Task: estimate the Meep, on r²SCAN result for MnRuSn in Cmcm, no. 63.
Answer: photomask dense-line image contrast 94.5 % and two-pitch best-focus delta of the mask 6.6 nm

Q: What does Meep, on r²SCAN give for DyTa4Hg5 in Cmmm, no. 65?
A: The photomask dense-line image contrast is 92.3 % and the two-pitch best-focus delta of the mask is 11.6 nm.

Q: What does Meep, on r²SCAN give for Hf5IrBi2 in I4/mcm?
A: The photomask dense-line image contrast is 93.9 % and the two-pitch best-focus delta of the mask is 6.7 nm.

Task: estimate the Meep, on r²SCAN result for Co2BeSi in Fm-3m.
Answer: photomask dense-line image contrast 97.7 % and two-pitch best-focus delta of the mask 5.7 nm

Q: What does Meep, on r²SCAN+rVV10 give for HgWS2 in P-3m1, no. 164?
A: The photomask dense-line image contrast is 96.7 % and the two-pitch best-focus delta of the mask is 5.7 nm.

Task: estimate the Meep, on r²SCAN result for Mn2Al3 in P4132, no. 213.
Answer: photomask dense-line image contrast 91.7 % and two-pitch best-focus delta of the mask 11.4 nm

Q: What does Meep, on r²SCAN give for SrOs4B4 in P42/n, no. 86?
A: The photomask dense-line image contrast is 95.5 % and the two-pitch best-focus delta of the mask is 6.7 nm.

Q: What does Meep, on r²SCAN+rVV10 give for Ta2AgB3 in Pmmn?
A: The photomask dense-line image contrast is 96.5 % and the two-pitch best-focus delta of the mask is 5.8 nm.

Task: estimate the Meep, on r²SCAN result for MnRuAl3 in P4mm.
Answer: photomask dense-line image contrast 94.7 % and two-pitch best-focus delta of the mask 5.8 nm

Q: What does Meep, on r²SCAN give for HfAuSn in F-43m, no. 216?
A: The photomask dense-line image contrast is 93.0 % and the two-pitch best-focus delta of the mask is 12.4 nm.

Q: What does Meep, on r²SCAN give for CrB-type NiB?
A: The photomask dense-line image contrast is 98.5 % and the two-pitch best-focus delta of the mask is 6.2 nm.

Q: What does Meep, on r²SCAN give for Hf4ReOsRh2 in P4/mmm?
A: The photomask dense-line image contrast is 94.1 % and the two-pitch best-focus delta of the mask is 6.2 nm.